With vdW-DF-cx, we obtain for LaCuAuGe2 (I-4m2, tetragonal) a mean atomic volume of 19.4 Å3/atom. Calculations on Nb4Al2BC (P312, trigonal) with GGA-PBEsol yield a mean atomic volume of 14.7 Å3/atom.